DFT results

Formula, Space group, Case, Theory, Remark, Result, experiment
orthorhombic GdTiO₃, -, -, "r²SCAN+U (on a learned potential's structures, which DFT didn't relax again where its forces were small, with any size correction from that potential's own relaxations)", here with no correction for the supercell's size, migration barrier E_m for 3D O diffusion by the vacancy mechanism 1.46 eV, -
SrLaInSeS3, Pnma, -, r²SCAN+rVV10, -, formation energy -1.86 eV atom⁻¹, -
Lu2Ge2O7, P21, interstitial Cl, "the study of a defect (r²SCAN, against HSE06's band edges)", -, defect formation energy at mid-gap under the most favorable growth conditions 3.97 eV; mid-gap formation enthalpy ΔH_f of the Cl interstitial (Δμ_Cl = 0 relative to the element) 2.77 eV, -
TlYS2, R-3m, -, r²SCAN+rVV10, -, formation energy -1.74 eV atom⁻¹, -
Os₂Al₂Si, No. 129, -, r²SCAN, -, shear modulus 144 GPa; tensile modulus 359 GPa, -
VO, No. 12, -, r²SCAN+U, -, ρ 5.22 g cm⁻³; E_hull (compound itself excluded from the hull) 128 meV per atom; N(E_F) 0.13 per eV per atom, "VO (rock-salt, Fm-3m): density = 5.55 g/cm³ (298 K, highly defective lattice with vacancies, pyknometry)"
Sr₃Pb₂SnTe₆, No. 12, H interstitial defect (Hᵢ), "the study of a defect (r²SCAN, against HSE06's band edges)", -, defect formation energy at mid-gap under the most favorable growth conditions 1.68 eV, -
VTeO₄Cl, No. 4, -, r²SCAN+D4, -, ρ 4.15 g cm⁻³; E_hull (compound itself excluded from the hull) 23 meV per atom, -
LiBiO₂(OH)₂, No. 14, -, r²SCAN+D4, -, magnetic moment 0.00 μ_B/atom, -
Zr(TeO₃)₂, No. 4, -, "r²SCAN, of the electrons alone, at long wavelengths", -, double refraction 0.234; RI 1.995, -
BeGa₂SiN₄, No. 7, (010) slab, r²SCAN, -, surface energy γ 1.61 J/m2, -
Ca₃LaAsTe₂Se, No. 160, -, G0W0 with spin-orbit coupling, -, calculated band gap 1.95 eV, -
Ca₈Ta₁₆O₃₁, No. 6, -, HSE, -, calculated band gap 1.81 eV, -
Pd₆Ge₂S, No. 189, (0001) slab, r²SCAN, -, non-dissociative H₂ adsorption energy with the r2SCAN functional -0.37 eV, -
BaIr4Bi12, Im-3, (310) surface, r²SCAN, -, surface energy γ 0.72 J/m2, -
Hf2Ru4SnSi, P4/mmm, -, r²SCAN, -, shear modulus 124 GPa; tensile modulus 314 GPa, -